Simulation summary

one-shot HSE06 on r2SCAN+rVV10 orbitals and geometries run on freestanding HfO₂ membrane with (011) faces and 8 cation layers, derived from the centrosymmetric Pbcn polymorph, indexed on a 4.9 × 5.7 × 5.2 Å cell, bare (remark: not checked against measurements; the k-mesh can miss a band edge) finished: electron affinity (from the bulk band edge, mean of both faces) = 2.17 eV
r2SCAN+rVV10 run on substrate-free Hf₀.₅Zr₀.₅O₂ film with a thickness of 5 cation layers, cut parallel to the (100) plane of the polar Pca21 crystal, polar axis c, Hf and Zr in alternate planes, bare (remark: not checked against measurements; the k-mesh can miss a band edge) finished: electron affinity (from the bulk band edge, polarization's positive face) = 3.33 eV, electron affinity (from the bulk band edge, polarization's negative face) = 3.45 eV
one-shot HSE06 on r2SCAN+rVV10 orbitals and geometries run on freestanding ZrO₂ membrane with (111) faces and 5 cation layers, derived from the monoclinic P21/c polymorph, with 1 × (O replaced by 2 Cl) on each face per 49 Å² cell (remark: not checked against measurements; the k-mesh can miss a band edge) finished: electron affinity (from the bulk band edge, face with the higher vacuum level) = 4.00 eV, electron affinity (from the bulk band edge, face with the lower vacuum level) = 3.63 eV